In3GaAl2P6 in Pm, neutral P vacancy (site 6 of 6), 24-atom cell by DFT (PBEsol) (remark: doubtful) -> largest spin moment on one atom 0.028 μB